First-principles data

Task: estimate the r2SCAN+rVV10 result for Y₄SnAsSe₂ (space group P2/m) (remark: metallic, and in good metals electrons carry most of the heat).
Answer: bulk over shear modulus 1.55, longitudinal sound speed 4.89 km/s, transverse sound speed 2.88 km/s, mean sound speed 3.19 km/s, Debye temperature 322 K and minimum lattice thermal conductivity 0.68 W/(m K)

Q: What does r²SCAN give for Sc₂ZnGa₂ (space group P4/mbm) (remark: metallic, and in good metals electrons carry most of the heat)?
A: The bulk over shear modulus is 1.47, the longitudinal sound speed is 5.58 km/s, the transverse sound speed is 3.33 km/s, the mean sound speed is 3.69 km/s, the Debye temperature is 417 K and the minimum lattice thermal conductivity is 0.98 W/(m K).

Q: What does r²SCAN give for ordered Ta₀.₅Nb₀.₅Fe₂ (space group F4̄3m) (remark: metallic, and in good metals electrons carry most of the heat)?
A: The bulk over shear modulus is 1.97, the longitudinal sound speed is 5.58 km/s, the transverse sound speed is 3.07 km/s, the mean sound speed is 3.42 km/s, the Debye temperature is 428 K and the minimum lattice thermal conductivity is 1.1 W/(m K).

Q: What does r2SCAN+rVV10 give for SrSe₂ (space group C2/c)?
A: The bulk over shear modulus is 2.17, the longitudinal sound speed is 3.71 km/s, the transverse sound speed is 1.98 km/s, the mean sound speed is 2.22 km/s, the Debye temperature is 215 K and the minimum lattice thermal conductivity is 0.45 W/(m K).

Task: estimate the r²SCAN result for Ag₂CoV₂S₆ (space group C2/m).
Answer: bulk over shear modulus 3.13, longitudinal sound speed 4.44 km/s, transverse sound speed 2.10 km/s, mean sound speed 2.37 km/s, Debye temperature 262 K and minimum lattice thermal conductivity 0.67 W/(m K)

Task: estimate the r²SCAN result for BaLa2In2O7 (space group P42/mnm).
Answer: bulk over shear modulus 2.41, longitudinal sound speed 5.54 km/s, transverse sound speed 2.86 km/s, mean sound speed 3.21 km/s, Debye temperature 385 K and minimum lattice thermal conductivity 1.0 W/(m K)

Task: estimate the r²SCAN result for SrFeAl₉ (space group P6₃/mmc) (remark: metallic, and in good metals electrons carry most of the heat).
Answer: bulk over shear modulus 2.06, longitudinal sound speed 6.22 km/s, transverse sound speed 3.38 km/s, mean sound speed 3.77 km/s, Debye temperature 429 K and minimum lattice thermal conductivity 1.1 W/(m K)

Q: What does r²SCAN give for Sr₃Lu₄O₉ (space group R32)?
A: The bulk over shear modulus is 2.19, the longitudinal sound speed is 5.20 km/s, the transverse sound speed is 2.77 km/s, the mean sound speed is 3.09 km/s, the Debye temperature is 371 K and the minimum lattice thermal conductivity is 0.97 W/(m K).

Q: What does r²SCAN give for La₂SeF₄ (space group R3̄m)?
A: The bulk over shear modulus is 2.23, the longitudinal sound speed is 5.10 km/s, the transverse sound speed is 2.70 km/s, the mean sound speed is 3.02 km/s, the Debye temperature is 350 K and the minimum lattice thermal conductivity is 0.89 W/(m K).

Q: What does r²SCAN give for MgHfO₃ (space group R3̄)?
A: The bulk over shear modulus is 1.95, the longitudinal sound speed is 6.10 km/s, the transverse sound speed is 3.37 km/s, the mean sound speed is 3.75 km/s, the Debye temperature is 495 K and the minimum lattice thermal conductivity is 1.4 W/(m K).

Q: What does r²SCAN give for Ti6ZnAl2 (space group C2/m) (remark: metallic, and in good metals electrons carry most of the heat)?
A: The bulk over shear modulus is 2.12, the longitudinal sound speed is 6.51 km/s, the transverse sound speed is 3.50 km/s, the mean sound speed is 3.91 km/s, the Debye temperature is 458 K and the minimum lattice thermal conductivity is 1.2 W/(m K).

Q: What does r²SCAN give for Ca₄InSb (space group P4/mmm) (remark: metallic, and in good metals electrons carry most of the heat)?
A: The bulk over shear modulus is 1.49, the longitudinal sound speed is 4.37 km/s, the transverse sound speed is 2.60 km/s, the mean sound speed is 2.88 km/s, the Debye temperature is 260 K and the minimum lattice thermal conductivity is 0.49 W/(m K).

Task: estimate the r2SCAN+rVV10 result for MoO₃-II.
Answer: bulk over shear modulus 1.24, longitudinal sound speed 5.11 km/s, transverse sound speed 3.19 km/s, mean sound speed 3.51 km/s, Debye temperature 452 K and minimum lattice thermal conductivity 1.2 W/(m K)
Experimentally, MoO3 (Pnma) has a Debye temperature of 340 K (calorimetric, specific heat).

Task: estimate the r²SCAN result for MnSiN₂ (space group Pna2₁).
Answer: bulk over shear modulus 1.99, longitudinal sound speed 8.65 km/s, transverse sound speed 4.74 km/s, mean sound speed 5.29 km/s, Debye temperature 715 K and minimum lattice thermal conductivity 2.1 W/(m K)

Task: estimate the r²SCAN result for ordered Ga₀.₇₅Al₀.₂₅N (space group Cm).
Answer: bulk over shear modulus 1.70, longitudinal sound speed 8.11 km/s, transverse sound speed 4.65 km/s, mean sound speed 5.17 km/s, Debye temperature 689 K and minimum lattice thermal conductivity 1.9 W/(m K)

Task: estimate the r²SCAN result for Ba6Mg23In (space group Fm-3m) (remark: metallic, and in good metals electrons carry most of the heat).
Answer: bulk over shear modulus 1.81, longitudinal sound speed 4.10 km/s, transverse sound speed 2.31 km/s, mean sound speed 2.57 km/s, Debye temperature 246 K and minimum lattice thermal conductivity 0.50 W/(m K)

Task: estimate the r²SCAN result for SrCa4Pd5 (space group P4/mmm) (remark: metallic, and in good metals electrons carry most of the heat).
Answer: bulk over shear modulus 2.55, longitudinal sound speed 3.90 km/s, transverse sound speed 1.98 km/s, mean sound speed 2.22 km/s, Debye temperature 235 K and minimum lattice thermal conductivity 0.55 W/(m K)

Q: What does r²SCAN give for La₂Rh₃Ir (space group R3̄m) (remark: metallic, and in good metals electrons carry most of the heat)?
A: The bulk over shear modulus is 3.05, the longitudinal sound speed is 4.42 km/s, the transverse sound speed is 2.11 km/s, the mean sound speed is 2.37 km/s, the Debye temperature is 266 K and the minimum lattice thermal conductivity is 0.68 W/(m K).

Task: estimate the r²SCAN result for TlBa2PrCu2O7 (space group P4/mmm).
Answer: bulk over shear modulus 1.95, longitudinal sound speed 5.05 km/s, transverse sound speed 2.78 km/s, mean sound speed 3.10 km/s, Debye temperature 376 K and minimum lattice thermal conductivity 0.98 W/(m K)

Q: What does r2SCAN+rVV10 give for Ba₈RhAu₂ (space group C2/m) (remark: metallic, and in good metals electrons carry most of the heat)?
A: The bulk over shear modulus is 2.49, the longitudinal sound speed is 1.94 km/s, the transverse sound speed is 0.99 km/s, the mean sound speed is 1.11 km/s, the Debye temperature is 89 K and the minimum lattice thermal conductivity is 0.16 W/(m K).

Task: estimate the r2SCAN+U result for AlCrV₂O₆ (space group R3).
Answer: bulk over shear modulus 2.47, longitudinal sound speed 8.67 km/s, transverse sound speed 4.44 km/s, mean sound speed 4.98 km/s, Debye temperature 697 K and minimum lattice thermal conductivity 2.2 W/(m K)

Task: estimate the r²SCAN result for Ti₃NbFe₄ (space group P4/mmm) (remark: metallic, and in good metals electrons carry most of the heat).
Answer: bulk over shear modulus 1.75, longitudinal sound speed 5.32 km/s, transverse sound speed 3.03 km/s, mean sound speed 3.37 km/s, Debye temperature 418 K and minimum lattice thermal conductivity 1.1 W/(m K)

Task: estimate the r²SCAN result for CuBSeS (space group I2₁2₁2₁).
Answer: bulk over shear modulus 1.82, longitudinal sound speed 6.13 km/s, transverse sound speed 3.45 km/s, mean sound speed 3.84 km/s, Debye temperature 460 K and minimum lattice thermal conductivity 1.2 W/(m K)

Task: estimate the r²SCAN result for CaLa₂B₁₀O₁₉ (space group C2).
Answer: bulk over shear modulus 1.96, longitudinal sound speed 7.31 km/s, transverse sound speed 4.03 km/s, mean sound speed 4.49 km/s, Debye temperature 613 K and minimum lattice thermal conductivity 1.8 W/(m K)